Simulation summary

| formula | case | theory | remark | ⟨dNN⟩ around S [Å] | minimum nearest-neighbour distance of S [Å] | maximum nearest-neighbor (NN) distance d_max of S [Å] | displacement Δr of S relative to the host lattice site [Å] | mean nearest-neighbour distance at the substitution site in the pristine host [Å] |
|---|---|---|---|---|---|---|---|---|
| P-4m2 phase of GaAlAs2 with sulfur substituted for 1.56% of its arsenic atoms (3.4×10²⁰ dopants per cm³) | ordered alloy, periodic array of neutral dopants, at the undoped r2SCAN lattice, site symmetry mm2 | DFT (r2SCAN) | not checked against measurements | 2.478 | 2.403 | 2.554 | 0.03 | 2.457 |